Calculated properties

[r2SCAN] Bi2SeTe2, sheet (remark: doubtful: it includes the strain energy of another functional's geometry): formation energy = -0.33 eV per atom
[PBE] monoclinic AlAs₂Ga₂InN₂ (Pm), superlattice, 1/1 stacking: density of states within about 0.4 eV of the Fermi level = 0.124 states/eV per atom
[r2SCAN] tetragonal AsCrNbPW₂ (P4mm), superlattice, 1/1 stacking: density of states within about 0.4 eV of the Fermi level = 0.493 states/eV per atom
[PBE] rhombohedral ClILiNa (R3m): lattice constant a = 4.157 Å, lattice constant c = 20.43 Å, density = 3.132 g/cm³, mean distance to the nearest neighbour = 2.854 Å, mean distance from Na to its 6 nearest neighbours = 3.028 Å
[PBEsol] trigonal Hg₂MgS₄Zn (P3m1), superlattice, 2/2 stacking: hole mass (harmonic mean over directions) = 0.258 m_e
[HSE06] CoO₂, sheet: largest spin moment on one atom = 1.187 μB
[PBEsol] monoclinic Ge₃S₂Se₂Sn (Pm), superlattice, 1/1 stacking: mean distance from S to its 6 nearest neighbours = 2.825 Å, mean distance from Se to its 6 nearest neighbours = 2.820 Å
[HSE06] Te₂W, sheet, bilayer, 180° twist, Te above a hollow site (remark: doubtful: the step to a band edge, which was taken from another method's bands, may not hold here): ionization energy = 5.04 eV